compound & space group & system & functional & remark & theoretical band gap [eV] \\
\hline
sodium disulfide & I4/mmm & - & HSE & - & 2.45 \\
Hf2TiGa2 & P4/mbm & (100) surface, 3.5 Å film & GGA-PBEsol & - & 0.00 \\
intermetallic Fe5PtPd4(1 1 0) slab & P4/mmm & 7.6 Å film & HSE & - & 0.00 \\
BaIrPdO6 & P312 & (11-20) surface, 7.8 Å film & HSE12s & doubtful: the run may have ended in a false, metastable or unconverged electronic or spin state & 1.14 \\
intermetallic Fe5Ga(1 0 0) slab & Cmmm & 3.9 Å film & HSE12 & - & 0.00 \\
intermetallic La5IrGa2(1 0 0) slab & Pbam & 15.8 Å film & r²SCAN & - & 0.00 \\
intermetallic Mg4PtCu(1 0 0) slab & I422 & 12.8 Å film & optB86b-vdW & - & 0.00 \\
YIrSn & Pnma & (001) surface, 11.9 Å film & HSE & - & 0.00 \\